First-principles data

Calculations on flat-constrained layered hexagonal Al0.67Sc0.33N with 2.08% P substitution on the anion sublattice (zero pressure, one Al32Sc16PN47 SQS) with r2SCAN+rVV10 yield an average Bader charge of Al of 2.51 e, an average Bader charge of Sc of 1.88 e, an average Bader charge of N of -2.30 e and an average Bader charge of P of -2.18 e.
With r2SCAN+rVV10, we obtain for wurtzite AlN with Mg on 12.5% of the cation sites and Hf on 12.5% of the cation sites, with the dopants filling adjacent basal planes in turn (stress-free, Al36Mg6Hf6N48 cell) an average Bader charge of Al of 2.50 e.
With r2SCAN+rVV10, we obtain for ZB Al0.75Sc0.25N:Be,O (8.33% of cations replaced by Be, 8.33% of anions by O) (zero pressure, one Al32Sc12Be4N44O4 SQS) an average Bader charge of Al of 2.49 e, an average Bader charge of Sc of 1.88 e, an average Bader charge of Be of 1.74 e, an average Bader charge of N of -2.33 e and an average Bader charge of O of -1.60 e.
With r2SCAN+rVV10, we obtain for layered hexagonal (held flat) AlN with Mg on 12.5% of the cation sites and Zr on 12.5% of the cation sites, with the dopants filling whole columns along c (stress-free, Al36Mg6Zr6N48 cell) an average Bader charge of Al of 2.52 e, an average Bader charge of Zr of 2.32 e, an average Bader charge of Mg of 1.71 e and an average Bader charge of N of -2.39 e.
With r2SCAN+rVV10, we obtain for planar-constrained hexagonal h-AlN with 25% of the cations replaced by Be and 25% by Hf (zero pressure, one Al24Be12Hf12N48 SQS) an average Bader charge of Al of 2.51 e, an average Bader charge of Be of 1.74 e, an average Bader charge of Hf of 2.34 e and an average Bader charge of N of -2.28 e.
Calculations on planar-constrained hexagonal h-Al0.67Sc0.33N with 2.08% of the cations replaced by Zn and 2.08% by Si (zero pressure, one Al30Sc16SiZnN48 SQS) with r2SCAN+rVV10 yield an average Bader charge of Al of 2.51 e, an average Bader charge of Sc of 1.88 e, an average Bader charge of Zn of 1.09 e, an average Bader charge of Si of 3.12 e and an average Bader charge of N of -2.28 e.
Calculations on planar-constrained hexagonal h-AlN with 16.7% of the cations replaced by Ca and 16.7% by Ti (epitaxially strained to the (0001) plane of the wurtzite phase at 0% biaxial strain, single Al32Ca8Ti8N48 SQS) with r2SCAN+rVV10 yield an average Bader charge of Al of 2.51 e, an average Bader charge of Ca of 1.37 e, an average Bader charge of Ti of 2.02 e and an average Bader charge of N of -2.24 e.
With r2SCAN+rVV10, we obtain for tetragonal (P42/nmc) ZrO2 with Al on 12.5% of the cation sites and compensating vacancies on 3.12% of the O sites, with the dopants clustered on neighbouring sites (stress-free, Zr28Al4O62 cell) an average Bader charge of Al of 2.59 e, an average Bader charge of Zr of 2.69 e and an average Bader charge of O of -1.38 e.